Relaxed structures from a DFT study of Cl substituting for Si at the (101) twin boundary in MnP-type NiSi

They can include metastable forms and reference structures, such as a clean host or a free molecule. Learned potentials proposed many of the starting structures, and made any amorphous part.

A slab (1 Cl, 112 Ni and 111 Si atoms), relaxed in r2SCAN with the first 40 atoms held:
224
Lattice="6.6893 7.5588 0 -6.6893 7.5588 0 0 0 38.27" pbc="T T F"
Ni -0.835 4.032 16.086
Ni -0.835 11.591 16.086
Ni 2.51 3.987 16.232
Si -2.513 5.596 16.167
Si 0.843 5.596 16.166
Si 4.176 5.596 16.167
Ni 2.51 11.546 16.232
Si 0.843 13.155 16.166
Ni -5.717 7.916 16.297
Ni -2.641 7.917 16.297
Ni 0.972 7.916 16.297
Ni 4.048 7.916 16.297
Ni -2.233 2.606 17.647
Ni 0.563 2.605 17.648
Ni -2.233 10.165 17.647
Ni 0.563 10.163 17.648
Si -0.835 8.24 17.679
Si 5.854 8.24 17.679
Si -4.179 8.942 17.774
Si 2.51 8.942 17.774
Si -4.178 5.164 18.203
Si 2.511 5.164 18.203
Si -0.835 4.461 18.295
Ni -2.232 6.383 18.331
Ni 0.562 6.382 18.329
Ni 4.457 6.383 18.331
Si -0.835 12.02 18.295
Ni 0.562 13.941 18.329
Ni -2.638 4.144 19.686
Ni 0.971 4.143 19.681
Ni -2.638 11.704 19.686
Ni 0.971 11.702 19.681
Si 0.845 1.825 19.814
Ni -4.18 7.777 19.752
Ni 2.509 7.777 19.752
Si -2.514 9.383 19.81
Si 0.845 9.383 19.814
Si 4.175 9.383 19.81
Ni -0.833 7.823 19.89
Ni 5.856 7.823 19.89
Cl -2.51 3.459 4.796
Ni 2.525 3.443 6.491
Ni -0.973 3.525 6.45
Si 2.548 5.676 6.537
Ni -0.853 11.01 6.489
Ni 2.648 11.088 6.454
Si -0.879 13.245 6.542
Si -4.236 5.796 6.585
Si -0.775 5.792 6.582
Ni -5.943 7.277 6.555
Ni -2.505 7.283 6.562
Ni 0.934 7.275 6.554
Ni 4.172 7.271 6.554
Si -0.868 1.284 7.102
Si -4.214 8.804 7.094
Si -0.798 8.808 7.084
Si 2.537 8.849 7.104
Si 0.787 3.161 7.827
Si 0.883 10.725 7.826
Si -2.507 10.685 7.883
Si -2.506 3.14 8.015
Si 4.181 6.243 8.543
Si -2.504 6.267 8.541
Si 0.874 6.274 8.552
Si 0.799 13.833 8.552
Ni -0.827 4.724 8.733
Ni 2.504 4.69 8.745
Ni -0.83 12.251 8.745
Ni 2.504 12.286 8.733
Ni 0.802 0.983 8.78
Ni -2.502 8.522 8.778
Ni 0.863 8.543 8.777
Ni 4.184 8.524 8.814
Ni -4.192 6.916 10.134
Ni -0.824 6.913 10.14
Ni -2.508 3.225 10.236
Ni 0.831 3.207 10.158
Ni 2.524 6.918 10.154
Ni 5.838 6.916 10.16
Ni -2.508 10.756 10.171
Ni 0.839 10.768 10.156
Si -0.836 1.619 10.338
Si -4.186 9.177 10.292
Si -0.831 9.172 10.306
Si 2.505 9.184 10.322
Si -0.822 4.717 10.99
Si 2.515 4.707 10.979
Si -0.838 12.261 10.984
Si 2.499 12.282 10.985
Si -5.861 6.636 11.703
Si -2.505 6.648 11.694
Si 0.842 6.635 11.703
Si 4.183 6.628 11.716
Si 0.841 2.176 12.276
Si -2.505 9.725 12.277
Si 0.832 9.737 12.274
Si 4.183 9.729 12.315
Ni -4.183 8.153 12.44
Ni 2.506 8.155 12.45
Ni -2.512 4.437 12.548
Ni 0.85 4.429 12.548
Ni -0.829 8.152 12.482
Ni 5.858 8.153 12.492
Ni 0.84 11.989 12.548
Ni -2.512 11.982 12.552
Ni -0.837 10.346 13.847
Ni -0.829 2.787 13.852
Ni -4.179 10.382 13.852
Ni 2.502 10.383 13.857
Ni -5.858 6.643 13.974
Ni -2.504 6.641 13.968
Ni 0.833 6.642 13.974
Ni 4.185 6.642 13.98
Si -0.834 5.077 14.111
Si -0.836 12.636 14.113
Si -4.181 5.075 14.172
Si 2.51 5.073 14.175
Si -4.179 8.18 14.67
Si 2.509 8.182 14.677
Si -0.835 8.144 14.794
Si 5.855 8.145 14.803
Si 0.839 2.522 15.408
Si -2.506 10.079 15.403
Si 0.83 10.08 15.407
Si 4.183 10.082 15.404
Si -2.505 6.31 20.571
Si 0.833 6.308 20.569
Si 4.185 6.311 20.573
Si 0.835 13.866 20.569
Si -0.833 4.372 21.178
Si -0.833 11.931 21.18
Si 2.508 4.409 21.304
Si 2.508 11.967 21.302
Si -4.173 8.863 21.81
Si 2.505 8.863 21.808
Si -0.829 1.306 21.866
Si -0.842 8.865 21.867
Ni -2.503 2.869 22
Ni 0.836 2.871 22.007
Ni -2.504 10.431 22.018
Ni 0.828 10.429 22.006
Ni -4.18 6.612 22.123
Ni -0.836 6.576 22.128
Ni 2.504 6.613 22.123
Ni -0.83 14.136 22.127
Ni -5.829 8.22 23.44
Ni 0.828 8.219 23.44
Ni 4.177 8.214 23.422
Ni -0.834 4.378 23.488
Ni 2.503 4.377 23.535
Ni -2.512 8.224 23.45
Ni -0.826 11.935 23.493
Ni 2.511 11.938 23.529
Si 4.185 5.947 23.665
Si -2.505 5.961 23.678
Si 0.833 5.966 23.691
Si 0.841 13.524 23.69
Si -2.506 2.855 24.262
Si 0.842 2.861 24.274
Si -2.505 10.43 24.293
Si 0.828 10.42 24.273
Si -4.178 8.511 25.034
Si -0.835 8.505 25.029
Si 2.504 8.497 24.982
Si 5.862 8.491 24.978
Si -4.18 5.417 25.64
Si -0.837 5.41 25.626
Si -0.82 12.961 25.637
Si 2.492 5.41 25.652
Ni 4.182 6.983 25.75
Ni -0.833 3.15 25.823
Ni -5.845 6.996 25.827
Ni -2.507 7.004 25.785
Ni 0.825 6.996 25.828
Ni 2.505 10.712 25.828
Ni 2.499 3.153 25.864
Ni -0.826 10.708 25.859
Ni 4.185 4.733 27.186
Ni -2.504 4.778 27.187
Ni 0.799 4.779 27.209
Ni 2.508 8.465 27.232
Ni 5.857 8.466 27.232
Ni 0.873 12.337 27.208
Ni -4.188 8.506 27.311
Ni -0.826 8.506 27.311
Si 0.818 2.503 27.437
Si 0.856 10.062 27.436
Si 4.182 10.078 27.367
Si -2.507 10.07 27.493
Si 4.183 6.922 27.971
Si -2.507 6.967 28.026
Si -5.838 6.993 28.165
Si 0.823 6.992 28.166
Si 2.482 5.032 28.746
Si -0.806 12.591 28.746
Si -4.167 5.086 28.811
Si -0.847 5.084 28.814
Si -0.987 1.951 29.274
Si 2.66 9.509 29.274
Ni 0.748 3.503 29.479
Si -4.205 9.568 29.453
Si -0.812 9.567 29.453
Ni 0.927 11.061 29.479
Ni -2.509 3.637 29.569
Ni 2.674 7.241 29.587
Ni 5.689 7.242 29.588
Ni -2.507 11.18 29.607
Ni -4.001 7.244 29.679
Ni -1.014 7.244 29.68
Si -2.507 5.774 30.846
Ni 2.137 5.135 30.949
Si 4.182 5.93 30.875
Ni -0.462 12.695 30.949
Ni -0.36 5.132 31.045
Ni 2.035 12.69 31.042
Si -5.919 7.097 31.069
Si 0.906 7.097 31.07
Ni -0.224 1.593 31.24
Ni 1.898 9.153 31.239
Si -2.508 9.576 31.358
Ni -4.563 8.889 31.558
Ni -0.453 8.888 31.558
Si 1.107 3.316 31.766
Si 0.564 10.873 31.766

A slab (112 Ni and 112 Si atoms), relaxed in r2SCAN with the first 40 atoms held:
224
Lattice="6.6893 7.5588 0 -6.6893 7.5588 0 0 0 38.27" pbc="T T F"
Ni -0.835 4.032 16.086
Ni -0.835 11.591 16.086
Ni 2.51 3.987 16.232
Si -2.513 5.596 16.167
Si 0.843 5.596 16.166
Si 4.176 5.596 16.167
Ni 2.51 11.546 16.232
Si 0.843 13.155 16.166
Ni -5.717 7.916 16.297
Ni -2.641 7.917 16.297
Ni 0.972 7.916 16.297
Ni 4.048 7.916 16.297
Ni -2.233 2.606 17.647
Ni 0.563 2.605 17.648
Ni -2.233 10.165 17.647
Ni 0.563 10.163 17.648
Si -0.835 8.24 17.679
Si 5.854 8.24 17.679
Si -4.179 8.942 17.774
Si 2.51 8.942 17.774
Si -4.178 5.164 18.203
Si 2.511 5.164 18.203
Si -0.835 4.461 18.295
Ni -2.232 6.383 18.331
Ni 0.562 6.382 18.329
Ni 4.457 6.383 18.331
Si -0.835 12.02 18.295
Ni 0.562 13.941 18.329
Ni -2.638 4.144 19.686
Ni 0.971 4.143 19.681
Ni -2.638 11.704 19.686
Ni 0.971 11.702 19.681
Si 0.845 1.825 19.814
Ni -4.18 7.777 19.752
Ni 2.509 7.777 19.752
Si -2.514 9.383 19.81
Si 0.845 9.383 19.814
Si 4.175 9.383 19.81
Ni -0.833 7.823 19.89
Ni 5.856 7.823 19.89
Si -2.509 3.828 5.323
Ni -0.709 3.531 6.479
Ni 2.513 3.462 6.5
Si 2.543 5.699 6.533
Si -4.202 5.76 6.532
Si -0.809 5.76 6.532
Ni 4.176 7.281 6.546
Ni -0.841 11.026 6.498
Ni 2.384 11.09 6.482
Si -0.87 13.264 6.536
Ni -5.898 7.272 6.552
Ni -2.506 7.277 6.569
Ni 0.888 7.271 6.552
Si -0.822 1.316 7.029
Si 2.494 8.877 7.031
Si -4.199 8.81 7.101
Si -0.816 8.813 7.093
Si -2.505 3.184 7.832
Si 0.903 3.14 7.939
Si -2.508 10.688 7.885
Si 0.767 10.7 7.938
Si -2.505 6.251 8.546
Si 0.885 6.26 8.543
Si 4.182 6.301 8.54
Si 0.789 13.818 8.543
Ni -0.803 4.721 8.727
Ni 4.186 8.585 8.735
Ni 2.48 12.281 8.726
Ni 0.818 0.962 8.794
Ni 2.555 4.711 8.769
Ni -2.503 8.512 8.786
Ni 0.848 8.521 8.793
Ni -0.88 12.27 8.769
Ni -2.508 3.222 10.148
Ni -4.196 6.906 10.138
Ni -0.821 6.904 10.144
Ni 0.852 3.21 10.2
Ni 2.531 6.934 10.155
Ni 5.833 6.932 10.16
Ni -2.508 10.749 10.187
Ni 0.82 10.769 10.199
Si -0.841 1.629 10.312
Si -4.18 9.164 10.305
Si -0.836 9.158 10.32
Si 2.513 9.194 10.297
Si -0.829 4.709 10.976
Si 2.524 4.724 10.996
Si -0.847 12.277 11.001
Si 2.507 12.274 10.972
Si -5.864 6.64 11.702
Si -2.505 6.641 11.691
Si 0.845 6.64 11.703
Si 4.184 6.633 11.722
Si 0.838 2.169 12.293
Si -2.505 9.723 12.289
Si 0.834 9.729 12.293
Si 4.185 9.743 12.268
Ni -4.182 8.146 12.448
Ni 2.517 8.164 12.446
Ni -2.512 4.433 12.537
Ni -0.832 8.146 12.492
Ni 5.849 8.16 12.488
Ni 0.844 11.989 12.55
Ni 0.845 4.43 12.55
Ni -2.512 11.983 12.565
Ni -0.838 2.788 13.847
Ni -0.837 10.344 13.852
Ni -4.18 10.381 13.857
Ni 2.511 10.384 13.852
Ni -5.857 6.643 13.973
Ni -2.504 6.641 13.968
Ni 0.832 6.643 13.973
Ni 4.185 6.643 13.985
Si -0.837 5.077 14.108
Si -0.833 12.636 14.115
Si -4.178 5.075 14.169
Si 2.507 5.074 14.176
Si -4.18 8.18 14.674
Si 2.51 8.183 14.674
Si -0.835 8.144 14.799
Si 5.854 8.146 14.798
Si 0.833 2.522 15.405
Si -2.506 10.08 15.406
Si 0.835 10.081 15.405
Si 4.183 10.081 15.406
Si -2.505 6.31 20.571
Si 0.833 6.308 20.569
Si 4.185 6.311 20.573
Si 0.835 13.867 20.569
Si -0.833 4.372 21.177
Si -0.833 11.932 21.18
Si 2.508 4.409 21.304
Si 2.508 11.967 21.301
Si -4.173 8.863 21.81
Si 2.505 8.863 21.808
Si -0.829 1.306 21.866
Si -0.842 8.865 21.868
Ni -2.503 2.869 22
Ni 0.836 2.871 22.007
Ni -2.504 10.431 22.018
Ni 0.828 10.429 22.006
Ni -4.18 6.612 22.123
Ni -0.836 6.577 22.128
Ni 2.504 6.613 22.123
Ni -0.83 14.136 22.128
Ni -5.829 8.22 23.44
Ni 0.828 8.22 23.44
Ni 4.178 8.214 23.422
Ni -0.834 4.379 23.488
Ni 2.503 4.377 23.535
Ni -2.512 8.225 23.45
Ni -0.826 11.936 23.493
Ni 2.511 11.939 23.529
Si 4.185 5.948 23.665
Si -2.505 5.961 23.678
Si 0.833 5.966 23.691
Si 0.841 13.525 23.69
Si -2.506 2.855 24.262
Si 0.842 2.861 24.274
Si -2.505 10.43 24.293
Si 0.828 10.42 24.274
Si -4.178 8.511 25.034
Si -0.835 8.506 25.029
Si 2.504 8.498 24.982
Si 5.862 8.492 24.978
Si -4.179 5.418 25.64
Si -0.837 5.41 25.625
Si -0.82 12.961 25.637
Si 2.492 5.411 25.652
Ni 4.183 6.984 25.75
Ni -0.833 3.151 25.823
Ni -5.845 6.996 25.826
Ni -2.507 7.004 25.785
Ni 0.825 6.997 25.827
Ni 2.505 10.713 25.828
Ni 2.499 3.154 25.864
Ni -0.826 10.709 25.859
Ni 4.185 4.734 27.186
Ni -2.504 4.78 27.187
Ni 0.8 4.78 27.208
Ni 2.509 8.467 27.232
Ni 5.857 8.467 27.232
Ni 0.873 12.339 27.208
Ni -4.188 8.507 27.311
Ni -0.826 8.507 27.311
Si 0.818 2.505 27.437
Si 0.856 10.063 27.437
Si 4.183 10.08 27.367
Si -2.507 10.071 27.493
Si 4.183 6.924 27.971
Si -2.507 6.969 28.026
Si -5.839 6.993 28.165
Si 0.823 6.993 28.166
Si 2.482 5.033 28.746
Si -0.806 12.592 28.746
Si -4.167 5.087 28.812
Si -0.847 5.086 28.813
Si -0.987 1.952 29.274
Si 2.66 9.511 29.274
Ni 0.748 3.505 29.479
Si -4.204 9.57 29.452
Si -0.812 9.569 29.452
Ni 0.927 11.063 29.479
Ni -2.508 3.639 29.569
Ni 2.675 7.243 29.586
Ni 5.689 7.244 29.587
Ni -2.507 11.182 29.607
Ni -4.002 7.246 29.679
Ni -1.013 7.246 29.68
Si -2.507 5.776 30.846
Ni 2.136 5.137 30.949
Si 4.182 5.932 30.875
Ni -0.462 12.696 30.949
Ni -0.36 5.134 31.045
Ni 2.035 12.693 31.043
Si -5.92 7.099 31.069
Si 0.906 7.099 31.069
Ni -0.226 1.595 31.241
Ni 1.899 9.154 31.24
Si -2.508 9.576 31.357
Ni -4.564 8.892 31.556
Ni -0.452 8.891 31.556
Si 1.105 3.318 31.766
Si 0.567 10.875 31.766
